Calculated properties

crystal & space group & case & method & remark & surface energy per unit area [J/m2] \\
\hline
Ba4Be4Ge19 & I-43m & (110) surface & DFT-r2SCAN & may be polar & 0.97 \\